Compound  Case  Theory  Result
HfO₂(1̄11) (monoclinic), bare then modified, O ⟶ 2 Br at 3.1 nm⁻²  recoil ejection of HfBr from the surface, 27.44 eV recoil along the outward surface normal applied to HfBr as a unit, bridging ligands included, 4 Hf-O, 1 Hf-Br and 1 Br-Hf surface bonds, Hf 2.50 Å beneath the topmost atom, 1.31 nm² supercell, T = 0 K, single MD trajectory  r²SCAN molecular dynamics  potential energy change at 101.82 fs 12.74 eV; potential energy change at 123.02 fs 14.90 eV; potential energy change at 148.61 fs 16.39 eV; potential energy change at 177.53 fs 17.13 eV; potential energy change at 210.26 fs 18.48 eV; potential energy change at 239.96 fs 18.32 eV
initially bare Si(100), with buckled dimers (p(2×2)), then modified (added HCl: 5.1 per nm²)  recoil ejection of H from the surface, kick along the outward normal to the H atom, which has 1 H-Si bond to the surface and lies 0.81 Å below the highest atom, 1.18 nm² cell at 0 K, one trajectory after a recoil of 3.906 eV  r²SCAN molecular dynamics  potential energy change at 83.64 fs 3.62 eV